Simulation summary

interstitial H near the interface of nitrided SiO2 on Si(110), 5.1 Å into the amorphous SiO2 from interface 2, bonded to 1 O at charge +1, bonded to 1 Si at charge -1 / HSE06 (remark: one site in one model; its depth differs with its charge; this method missed its lab check) / +1/-1 trap level above the silicon valence band edge: 0.78 eV / E_CBM(Si) − ε(+1/-1): 0.34 eV / Et − Ev (+1/-1), a-SiO2: 4.35 eV / E_CBM(a-SiO2) − ε(+1/-1): 3.12 eV